We ran SevenNet-0+D3(BJ) (machine-learned potential) on In6GaSb7 (R3, no. 146) and found that its formation energy from the elements is -0.04 eV atom⁻¹.

When TiSiC2 (P-4m2) is calculated with PET-MAD-S 1.6 (machine-learned potential), the formation energy from the elements is -0.21 eV atom⁻¹.

We ran vdW-DF2 on Rb2MnI6 (Fm-3m, no. 225) (remark: doubtful: it includes the strain energy of another functional's geometry) and found that its formation energy from the elements is -1.34 eV atom⁻¹.

We ran PET-OMat-S (machine-learned potential) on Ni4PtAl3 (P4/mmm, no. 123) and found that its formation energy from the elements is -0.61 eV atom⁻¹.

We ran vdW-DF-cx on InCuSe (R-3m, no. 166) (remark: doubtful: it includes the strain energy of another functional's geometry) and found that its formation energy from the elements is 0.15 eV atom⁻¹.

When AuSbO2 (R-3m, no. 166) is calculated with MS0, the formation energy from the elements is -0.03 eV atom⁻¹.

We ran MS2 on CaAu4P2 (Cmmm, no. 65) (remark: doubtful: it includes the strain energy of another functional's geometry) and found that its formation energy from the elements is -0.26 eV atom⁻¹.

We ran SevenNet-l3i5 (machine-learned potential) on V2Os (P-3m1, no. 164) and found that its formation energy from the elements is -0.33 eV atom⁻¹.

We ran MACE-MPA-0 (machine-learned potential) on GeSiO4 (Cm) (Cm order with 50% unlike pairs) and found that its formation energy from the elements is -2.37 eV atom⁻¹.

We ran PBEsol on Rb2TcF6 (P-3m1, no. 164) and found that its formation energy from the elements is -2.44 eV atom⁻¹.

We ran vdW-DF-C09 on Ge4SSeTe2 (I-42m, no. 121) and found that its formation energy from the elements is 0.10 eV atom⁻¹.

We ran WC on HfMoSi (Pnma, no. 62) (remark: doubtful: it includes the strain energy of another functional's geometry) and found that its formation energy from the elements is -0.74 eV atom⁻¹.

When Mn8P2Sb5As (Cm, no. 8) is calculated with HSE06 (remark: doubtful: it includes the strain energy of another functional's geometry), the formation energy from the elements is 0.20 eV atom⁻¹.

When TaIr3Al2 (P4/mmm, no. 123) is calculated with RPA@r2SCAN, the formation energy from the elements is -0.92 eV atom⁻¹.

We ran SCAN on CsYCdCl6 (P312, no. 149) (remark: doubtful: it includes the strain energy of another functional's geometry) and found that its formation energy from the elements is -2.19 eV atom⁻¹.

When Fe3Ni2 (I4/mmm) is calculated with r2SCAN+rVV10 (remark: doubtful: it includes the strain energy of another functional's geometry), the formation energy from the elements is -0.02 eV atom⁻¹.

When Pt2Si3 (P-3m1, no. 164) is calculated with SCAN (remark: doubtful: it includes the strain energy of another functional's geometry), the formation energy from the elements is -0.46 eV atom⁻¹.

We ran LDA on Ti5VC6 (C2/m, no. 12) (remark: doubtful: it includes the strain energy of another functional's geometry) and found that its formation energy from the elements is -0.92 eV atom⁻¹.

When V4CoNi3Si4 (Pmm2) is calculated with vdW-DF-C09 (remark: doubtful: it includes the strain energy of another functional's geometry), the formation energy from the elements is -0.23 eV atom⁻¹.

We ran PBEsol on Mg2HgCdTe4 (P3m1) and found that its formation energy from the elements is -0.53 eV atom⁻¹.

We ran PBEsol on Ba4Rh2AuZn (P-6m2, no. 187) and found that its formation energy from the elements is -0.31 eV atom⁻¹.

We ran MACE-MPA-0 (machine-learned potential) on CrFeIr2 (Pmmm) and found that its formation energy from the elements is -0.15 eV atom⁻¹.

When BaSrAu2Sn (Cm) is calculated with N12 (remark: doubtful: it includes the strain energy of another functional's geometry), the formation energy from the elements is -0.61 eV atom⁻¹.

We ran SevenNet-0 (machine-learned potential) on EuCuAs (P-62m, no. 189) and found that its formation energy from the elements is -0.73 eV atom⁻¹.

When CrTi2MoN4 (R3m, no. 160) is calculated with PBEsol, the formation energy from the elements is -1.20 eV atom⁻¹.

When ZnSc4As4S (R3m, no. 160) is calculated with WC (remark: doubtful: it includes the strain energy of another functional's geometry), the formation energy from the elements is -0.83 eV atom⁻¹.

We ran PET-MAD-S 1.6 (machine-learned potential) on BaSrAu2S2F2 (P4mm, no. 99) and found that its formation energy from the elements is -2.13 eV atom⁻¹.

When ZnHgAs2P2 (C2, no. 5) (C2 ordering, 50% unlike pairs) is calculated with PBEsol, the formation energy from the elements is 0.00 eV atom⁻¹.

When Pb2BiSbTe5 (P1, no. 1) is calculated with PBEsol, the formation energy from the elements is -0.20 eV atom⁻¹.

We ran SCAN on Rb2InAsBr6 (R-3, no. 148) and found that its formation energy from the elements is -1.28 eV atom⁻¹.

We ran LDA on cadmium metatantalate (CdTa2O6) (P4_2/mnm, no. 136) (remark: doubtful: it includes the strain energy of another functional's geometry) and found that its formation energy from the elements is -2.79 eV atom⁻¹.

When Ni4Au3In3 (P2/m) is calculated with MACE-MPA-0 (machine-learned potential), the formation energy from the elements is -0.08 eV atom⁻¹.